r2SCAN meta-GGA gives cubic Zr2AgZn (Fm-3m) a largest site-resolved magnetic moment of 0.36 μ_B, a saturation magnetisation μ_0M_s of 0.00 T, an abs(P(EF)) of 0.00 % and an energy gain of the FM state over the most stable alternative spin configuration of -6 meV per magnetic atom.
r2SCAN meta-GGA gives trigonal Sc9Mg3O2 (P-3m1) (remark: the magnetic order is undecided) a largest site-resolved magnetic moment of 0.04 μ_B, a saturation magnetisation μ_0M_s of 0.02 T, an abs(P(EF)) of 12 % and an energy gain of the FM state over the most stable alternative spin configuration of 0.0 meV per magnetic atom.
r2SCAN meta-GGA predicts that Mn3Co2Te (Cmcm) has a largest site-resolved magnetic moment of 3.87 μ_B, a saturation magnetisation μ_0M_s of 0.00 T, an abs(P(EF)) of 0.00 % and an energy gain of the FM state over the most stable alternative spin configuration of -95 meV per magnetic atom.
r2SCAN+rVV10 gives La8CoTe7 (Fm-3m) a largest site-resolved magnetic moment of 1.11 μ_B, a saturation magnetisation μ_0M_s of 0.00 T, an abs(P(EF)) of 0.00 % and an energy gain of the FM state over the most stable alternative spin configuration of -35 meV per magnetic atom.
r2SCAN meta-GGA predicts that orthorhombic CuNb2O6 (copper niobate) (Pbcn) (remark: the magnetic order is undecided) has a largest site-resolved magnetic moment of 0.70 μ_B, a saturation magnetisation μ_0M_s of 0.11 T and an energy gain of the FM state over the most stable alternative spin configuration of 0.0 meV per magnetic atom.
r2SCAN meta-GGA predicts that orthorhombic Na2Ru2O7 (Ima2) has a largest site-resolved magnetic moment of 1.00 μ_B, a saturation magnetisation μ_0M_s of 0.00 T and an abs(P(EF)) of 0.00 %.
r2SCAN meta-GGA gives monoclinic CsNb4O10 (C2/m) (remark: the magnetic order is undecided) a largest site-resolved magnetic moment of 0.11 μ_B, a saturation magnetisation μ_0M_s of 0.04 T, an abs(P(EF)) of 49 % and an energy gain of the FM state over the most stable alternative spin configuration of 4 meV per magnetic atom.
r2SCAN+U predicts that Ca2FeNbO6 (P21/c) has a largest site-resolved magnetic moment of 4.01 μ_B, a saturation magnetisation μ_0M_s of 0.00 T and an energy gain of the FM state over the most stable alternative spin configuration of -21 meV per magnetic atom.